First-principles data

α-cristobalite SiO2(101) slab with 4.9 single Si–OH groups per square nanometer of surface, reaction O-H* + SnMe(NMe2)3 → O-Sn(NMe2)3* + CH4 (first ligand exchange), lateral cell size 1.63 nm² by r²SCAN+rVV10 (remark: charges from the smooth valence density) => Bader partial charge q of the H reaction center in the transition state 0.48 e, Bader partial charge q of the Sn reaction center in the transition state 2.09 e, Bader partial charge q of the C reaction center in the transition state -0.45 e
rhodium silicide [Pnma, no. 62], Ru hopping between interstitial positions, short axis b, intermediate axis a, long axis c by r2SCAN => q_Bader(Ru) at the transition state -0.73 e, local magnetic moment on Ru in the transition state 0 μ_B, defect relaxation volume in the saddle-point configuration 19.4 Å3, minimum Ru-Si distance at the transition state 2.24 Å, minimum Ru-Rh distance at the transition state 2.51 Å
wurtzite aluminum nitride, pair made of Hf at the Al position and Ge at the Al position, charge-state-specific ground-state geometry by DD-r²SCAN (remark: not checked against measurements) => lowest eigenvalue of the elastic dipole tensor in charge state 0 (positive for lattice expansion) 11.2 eV, second-largest principal component of the elastic dipole tensor for charge state 0 (positive if the defect expands the lattice) 19.6 eV, P1 in the 0 charge state (elastic dipole principal values ordered P1 ≥ P2 ≥ P3, positive for dilatation of the crystal) 28.1 eV
ferroelectric orthorhombic hafnium oxide, pair made of an O monovacancy and Si at the Hf position, charge -3, spin 1/2, on the O site with 3 Hf at a mean 2.10 Å, about C1 symmetry, nucleus: Hf with 6 O at 2.08 to 2.76 Å and 1 Si at 2.59 Å, 2.59 Å from the atom with the most spin by DD-PBE0 on HSE06 geometries (remark: the electron may be partly the host's own) => Voronoi spin population of the atom 0.215 electrons
bare Si(100)-p(2×2) surface with asymmetric dimers, one impact of a neutral 50 eV Xe atom, at normal incidence, aiming point 0.1 Å from the highest Si atom, line of incidence 0.10 Å from surface Si and 1.82 Å from Si at a depth of 1.4 Å, substrate at 0 K, when the force on the projectile peaks by r2SCAN (remark: not checked against measurements; one trajectory, not a mean) => P.E. w.r.t. the resting slab and a non-interacting projectile 8.47 eV
an extra S atom in amorphous TiN, in one cell, at the highest saddle of the easiest endless path, with nearby atoms Ti 2.22, Ti 2.25, Ti 2.32, Ti 2.39, Ti 2.47 Å away by r2SCAN (remark: a learned potential made the glass; no mode is imaginary here, as the unstable one also moves the host) => frequency of the lowest of three localized S vibrations with the host held fixed 251 cm^-1, median of the three sulfur vibration frequencies in the frozen-host approximation 345 cm^-1, S vib. freq. (highest of 3, fixed host) 511 cm^-1
amorphous Ga-Zn oxide (Ga:Zn = 1:2), O atom (bonded to 1 Ga and 3 Zn; 3.34 Å from the defect) at an O vacancy (charge 0; the missing O was bonded to 1 Ga and 3 Zn; nearest metals Ga at 1.4 Å, Zn at 2.0 Å, Zn at 2.4 Å, Zn at 2.5 Å and Ga at 3.4 Å) by HSE06 on r²SCAN geometries (remark: such values missed their lab check; a learned potential made the glass; includes a lasting rearrangement of the glass) => ¹⁷O quadrupolar coupling constant C_Q 2.72 MHz
amorphous gallium zinc oxide with an atomic Ga:Zn ratio of 1:1, O atom (bonded to 2 Ga and 1 Zn at 1.82 to 1.96 Å) (the lower in coupling of 2 such), no defects, quench #4 by r2SCAN (remark: such values missed their lab check; a learned potential made the glass) => ¹⁷O quadrupolar coupling constant C_Q 5.69 MHz, quadrupole asymmetry parameter η 0.64
pristine α-Al2O3(0001), band of the Mo-O stretch of O bonded to two Al and Mo (mixed with the Al-O stretch of O bonded to two Al and Mo; one mode per cell) at the reacting site after the step MoCl5 → MoCl4* + Cl*, A_cell = 1.4 nm² by r²SCAN+rVV10 (remark: such values missed their lab check in r2SCAN+rVV10; the product may have lower forms) => vibrational frequency in the harmonic approximation 770 cm^-1
wurtzite gallium nitride, pair made of interstitial Ga and Ca at the Ga position, charge 0, atom: Ga with 3 N at 1.90 to 2.17 Å and 5 Ga at 2.21 to 2.68 Å, part of the defect by r²SCAN ΔSCF (remark: such values missed their lab check, which had only other elements) => Ga 2p core-level binding energy shift from the defect-free crystal 0.00 eV, initial-state term of ΔEB(Ga 2p) (defective minus perfect crystal) 0.52 eV, final-state contribution to the Ga 2p core-level shift relative to the perfect crystal -0.52 eV
H elimination from adsorbed SiH4 to adsorbed SiH3 on Si-terminated CoSi2(111) carrying 3.4 EtCp/nm², lateral cell area: 1.49 nm² by harmonic transition-state theory on RPBE//rev-vdW-DF2 (remark: the layer has a lower arrangement that the search missed; the barrier may be too high, as the path starts above the reactants' lowest state; DFT didn't follow the whole path) => log10 of the reactive uptake coefficient at 300 °C, excluding site blocking by the layer -12.8
zinc-blende gallium arsenide, Ta at the Ga position, charge +1, spin 1/2, about D2d symmetry, nucleus: As with 4 Ga at 2.45 to 2.46 Å, 4.73 Å from the atom with the most spin, mean of 4 alike by PBEsol on HSE06 geometries => arsenic-75 quadrupolar coupling constant CQ -3.37 MHz, Voronoi spin population of the atom 0.005 electrons
Be-alloyed rock-salt CaO containing 2 Be in place of Ca per 16 formula units, single-domain crystal at 0 K modeled by one zero-stress SQS, strain held fixed, space group P-1, pseudocubic lattice constants a ≤ b ≤ c by LDA (remark: not checked against measurements) => dielectric constant along c between fields of ±1 MV/cm 13.1, ΔPc at 1 MV/cm 1.07 μC cm⁻², ESD at 1 MV/cm along c 0.54 J/cm³
5-coordinate surface site on α-AlF3(01-12), ligand transfer F* + SiHCl(CH3)2 → H* + SiFCl(CH3)2, which hands H to a top Al atom (originally bonded to 5 F), A = 1.92 nm² per surface cell by r²SCAN+rVV10 => zero-point correction to the activation barrier from the adsorbed state -0.02 eV, ΔZPE of the transition state relative to the separated reactants 0.02 eV, change in zero-point energy on adsorption, before reaction 0.05 eV, zero-point contribution to the reaction energy with reactants and products both at infinite separation -0.01 eV
gas-phase dissociative ionization e⁻ + Sb(OH)(OiPr)2 → Sb(OiPr)2 + OH⁺ + 2 e⁻ by r²SCAN-D4//ωB97X-D3(BJ) (remark: not checked against measurements) => thermochemical threshold at 0 K 16.74 eV
the gas-phase abstraction MoH2(EtCp)2 + OH → MoH2(cyclo[C(CHCH3)CHCHCHCH])(EtCp) + H2O by r²SCAN-D4//ωB97X-D3(BJ) (remark: the same calculation in ωB97M-V missed its lab check on activation energies) => 298 K activation enthalpy for the doublet channel measured from the separated-reactant asymptote -76.2 kJ/mol
the reaction CH3CH(CH3)OH* → CH3C(CH3)OH* + H* on Ru(0001) precovered with 3.1 Me-amd per nm², 1.59 nm² cell, Me-amd: N,N'-dimethylacetamidinate by RPBE//rev-vdW-DF2 (remark: the barrier may be too high, as the path starts above the reactants' lowest state; it binds differently on the clean surface; the clean surface's cell may differ in width) => difference in gas-referenced transition-state energy between the covered and clean surfaces (covered − clean) 2.54 eV
gaseous CF2Br, name: bromodifluoromethyl radical by G0W0@ωB97X-D3(BJ)//ωB97X-D3(BJ) (remark: not checked against measurements) => binding energy of occupied level 13, counted from the highest, with levels of like energy grouped 26.3 eV, binding energy of occupied level 14, counted from the highest, with levels of like energy grouped 38.8 eV, binding energy of occupied level 15, counted from the highest, with levels of like energy grouped 40.5 eV
amorphous mixed oxide of indium, gallium and zinc in the atomic proportions 2:1:3, Ga atom (bonded to 5 O; to 4 O without the defect; 2.38 Å from the defect) at an O vacancy (charge +2; the missing O was bonded to 1 Ga and 2 Zn; nearest metals Zn at 2.0 Å, Ga at 2.4 Å, Zn at 2.7 Å, Zn at 2.8 Å and Ga at 3.3 Å) by LAK on r²SCAN geometries (remark: such values missed their lab check; a learned potential made the glass; includes a lasting rearrangement of the glass) => NQCC C_Q for Ga-71 -27.8 MHz
decomposition of adsorbed Co(CH2CCH2)(CO) to adsorbed Co(CO) and adsorbed CH2CCH2 on the Co(0001) surface by rev-vdW-DF2 (remark: this method puts whole depositions too far uphill; a ligand is bound by another atom than usual; the program warned about an electronic state) => ΔEr (each adsorbed species calculated separately) 0.64 eV
complex formation equilibrium [Ce(H2O)8]³⁺ + C6H15NO3 ⇄ [Ce(C6H15NO3)(H2O)5]³⁺ + 3 H2O in aqueous medium, ligand, in any protonation state: triethanolamine by ωB97M-V/SMD//B3LYP-D4 with no outer waters (remark: this method missed its lab check; the method's mean absolute error on like measurements is 9.3 log units) => log K for binding at 25 °C 7.3, ΔG° of reaction at 25 °C -41.4 kJ/mol
organosilicate glass (SiCOH) with one methyl group to each Si (modelled as Si22C22O33H66), reaction Si-O + CH3OH → Si-OCH3 + H-O of one molecule with one Si-O bond, mean over 3 typical bonds by r²SCAN on r²SCAN+rVV10 geometries (remark: barely checked against measurements; the glass is a bond-switching model; probably about 0.2 eV too low, to judge by coupled cluster on molecules) => energy of the transition state with respect to the separated reactants (free molecule and glass) 1.79 eV, barrier height from the molecule's lowest-energy configuration adjacent to the bond 1.94 eV
boron nitride [F-43m, no. 216], interstitial Mn by r2SCAN => Bader charge on Mn for defect charge state q = +2 0.85 e, Bader charge on Mn for defect charge state q = +1 0.56 e, Bader charge on Mn for defect charge state q = 0 0.53 e, Bader charge on Mn for defect charge state q = -1 0.66 e
IGZO, O knock-on, layered, Ga/Zn ordered, cell edges b < a < c, bound to 1 Ga and 3 In, 182 atoms in the cell, 0 K, PKA direction some 3° off [100] (62° from the nearest bond direction), aimed 0.9 Å wide of the In atom 3.9 Å ahead, one 14.3 eV recoil trajectory by RPBE on r²SCAN geometries (remark: not checked against measurements; may depend on the k-points and the cell's size) => excess energy of the relaxed damaged cell over the undamaged cell 5.88 eV
decomposition Al(C2H5)2* → Al(C2H5)* + C2H5* on θ-CuAl2(101) with Al/Cu termination by optB88-vdW//rev-vdW-DF2 (remark: this method puts whole depositions too far uphill) => ΔEr (each adsorbed species calculated separately) -0.02 eV
β-silicon nitride, pair made of a N monovacancy and C at the Si position, nitrogen site having 3 silicon neighbours, mean distance 1.73 Å, excess of spin-up over spin-down worth 0 μB at charge +3 and 1 μB at charge +2 by HISS + one-dimensional multiphonon theory with HSE06 coupling (remark: one charge is never the lowest (negative U); the carrier changes its orbital on the way; from an extrapolated curve; other routes probably dominate; such values missed their lab check badly, and real capture can be far faster) => σn (direct multiphonon, 300 K, q = +3) 2.5e-23 cm²
the aqueous cleavage of the Ge-O bond of Ge(GeH3)3-OGeH3 (a cluster model of germanium's native oxide) by HF with H3O⁺, 3 further explicit waters, etchant at 1 mol/L, its parts already together, associative path by r²SCAN-D4/SMD//B3LYP-D4 (remark: this method missed its lab check; no saddle was found, so a constrained structure stands in for it) => ΔG_TS2 relative to the free reactants (Ge-O breaking, T = 25 °C) 12.8 kJ/mol
a-ZnSnO3, one H2 molecule by r²SCAN on r²SCAN+rVV10 geometries (remark: not checked against measurements; a learned potential made the glass; for the intact gas, which may also react with the glass; in some cells a lower site may be missing) => solution energy E_sol at the lowest-energy site (gas-phase reference, negative = bound, median over 3 simulation cells) 0.39 eV
amorphous In-Zn oxide (In:Zn = 1:5), O atom (neighbours Zn at 1.96 Å (which has 4 O), Zn at 2.00 Å (5 O), In at 2.16 Å (6 O), In at 2.18 Å (6 O)), defect-free, quenched sample 1, 1 eV broadening, energy scale calibrated to ZnO's measured peak by LAK with a full core hole on r²SCAN geometries (remark: such values missed their lab check; a learned potential made the glass) => rising-edge energy at 0.25 Mb in the O K-edge absorption spectrum 531.67 eV, spectral centroid Ec of the oxygen K-edge absorption in the range 528 to 548 eV 538.67 eV, photon energy of the 1st of 2 absorption maxima at the oxygen K edge 533.9 eV, E_peak (O K-edge XAS, 2nd of 2 peaks) 539.0 eV
interstitial H in amorphous In-Sn oxide (In:Sn = 5:1), 155-atom sample no. 2 by DD-PBE0 + transition-state theory with r²SCAN prefactors (remark: a learned potential made the glass; the activation energy is too high, to judge by measurements on In-Ga-Zn oxides) => defect diffusivity at 100 °C in charge state +1, as log10(D in cm²/s) -20.7, defect diffusivity at 200 °C in charge state +1, as log10(D in cm²/s) -16.7, defect diffusivity at 300 °C in charge state +1, as log10(D in cm²/s) -14.2, defect diffusivity at 400 °C in charge state +1, as log10(D in cm²/s) -12.4
Ti adatom at a close-packed Rh(100) step by transition-state theory on PBEsol (remark: the same calculation in r2SCAN+rVV10 missed its lab check on barriers) => downhill hop rate across the step edge, per path, 25 °C 1.3e-10 s⁻¹, downhill hop rate across the step edge, per path, 100 °C 3.9e-06 s⁻¹, downhill hop rate across the step edge, per path, 250 °C 0.49 s⁻¹, downhill hop rate across the step edge, per path, 400 °C 330 s⁻¹
a-TiO2, reaction Ti-O + HCl → Ti-Cl + H-O of one molecule with one Ti-O bond, at one 2.08 Å bond selected for low transition-state and product energies, attacked Ti coordinated by 5 O, leaving O by 2 Ti, Ti–O–Ti angle 143° by r²SCAN+rVV10 (remark: a learned potential made the glass) => calculated band gap Eg at Γ of the pristine host (no molecule present) 3.00 eV